First-principles data

ωB97M-V/SMD//B3LYP-D4 with no outer waters run on [Fe(C10H12N2O8)]2- (solvent: water), distorted octahedral, quintet, ligand bound by 2 amine N and 4 carboxyl O; ligand, in any protonation state: ethylenediaminetetraacetate finished: q_IAO(Fe) = 1.37 e, intrinsic atomic orbital charge on the ethylenediaminetetraacetate ligand = -3.37 e, spin population on Fe = 3.75
ωB97M-V/SMD//B3LYP-D4 with no outer waters run on [Fe(CH2N5)(CH3N5)(OH)2(H2O)2] species in an aqueous medium, octahedral, sextet, ligand bound by 2 ring N, protonated at ring N; ligand, in any protonation state: 5-aminotetrazolate finished: q_IAO(Fe) = 1.84 e, intrinsic atomic orbital (IAO) charge of the CH2N5 ligand = -0.80 e, intrinsic atomic orbital (IAO) charge of the CH3N5 ligand = 0.10 e, IAO group charge averaged over the hydroxide ligands = -0.63 e, mean q_IAO per H₂O ligand = 0.05 e, highest IAO charge on any H atom = 0.431 e